Simulation summary

formula	system	method	remark	minimum He ion energy to give the threshold recoil [eV]	minimum Ne ion energy to give the threshold recoil [eV]	minimum Ar ion energy to give the threshold recoil [eV]	minimum Kr ion energy to give the threshold recoil [eV]	minimum Xe ion energy to give the threshold recoil [eV]	minimum electron energy to give the threshold recoil [keV]
Si0.5Ge0.5(100)-(2×1) with one H on each dimer atom, then O added at 13.1 per nm²	recoil ejection of H from the surface, topmost H, bonded to 1 surface O atom, initial velocity along the outward normal, 1.22 nm² supercell, T = 0 K	r2SCAN molecular dynamics	not checked against measurements; from the kinematics of one elastic head-on hit from behind, so not a sputtering threshold	10.3	36.7	69.2	141	220	3.05